formula & symmetry & system & method & formation energy [eV] \\
\hline
Ge₂Si₅ & C2/m, monoclinic & neutral Ge_Si defect (site 2 of 5), Si-rich limit, 42-atom supercell & GGA-PBE & -0.05 \\